DFT results

Crystal & Space group & Theory & Result \\
\hline
Au1 In2 Pd8 & No. 12 & DFT (r2SCAN) & indium 5p occupation number per atom 1.9; occupied In 5p band centre relative to E$_F$ -3.77 eV \\
Rh4 Sn1 Y3 & No. 166 & DFT (r2SCAN) & tin 5p occupation number per atom 2.7; occupied Sn 5p band centre relative to E$_F$ -3.70 eV \\
C$_{16}$H$_{15}$NOS & No. 1 & r²SCAN+rVV10 & carbon 2p occupation number per atom 2.8; normalized first moment of the occupied C 2p projected density of states about the VBM -5.19 eV; hydrogen 1s occupation number per atom 0.7; normalized first moment of the occupied H 1s projected density of states about the VBM -5.83 eV; oxygen 2p occupation number per atom 4.6; normalized first moment of the occupied O 2p projected density of states about the VBM -3.84 eV \\
Ce1 F6 Pb1 & No. 13 & DFT (r2SCAN) & cerium 4f occupation number per atom 0.8; normalized first moment of the occupied Ce 4f projected density of states about the VBM -2.19 eV; fluorine 2p occupation number per atom 5.5; normalized first moment of the occupied F 2p projected density of states about the VBM -2.32 eV \\
Au3 Ba6 Mg1 & No. 11 & DFT (r2SCAN) & barium 5p occupation number per atom 6.0; occupied Ba 5p band centre relative to E$_F$ -14.59 eV; gold 5d occupation number per atom 9.8; occupied Au 5d band centre relative to E$_F$ -4.75 eV \\
Ge1 N1 Sc3 & No. 127 & DFT (r2SCAN) & scandium 3d occupation number per atom 1.8; occupied Sc 3d band centre relative to E$_F$ -2.52 eV; germanium 4s occupation number per atom 1.4; occupied Ge 4s band centre relative to E$_F$ -9.16 eV; germanium 4p occupation number per atom 3.4; occupied Ge 4p band centre relative to E$_F$ -2.90 eV \\
Ni1 Zn2 Zr1 & No. 59 & DFT (r2SCAN) & zirconium 4d occupation number per atom 3.4; occupied Zr 4d band centre relative to E$_F$ -2.01 eV; nickel 3d occupation number per atom 8.9; occupied Ni 3d band centre relative to E$_F$ -2.15 eV; zinc 3d occupation number per atom 9.9; occupied Zn 3d band centre relative to E$_F$ -7.42 eV \\
Au1 Ru1 Sc2 & No. 225 & DFT (r2SCAN) & scandium 3d occupation number per atom 1.8; occupied Sc 3d band centre relative to E$_F$ -2.44 eV; ruthenium 4d occupation number per atom 7.6; occupied Ru 4d band centre relative to E$_F$ -2.02 eV; gold 5d occupation number per atom 9.5; occupied Au 5d band centre relative to E$_F$ -5.59 eV \\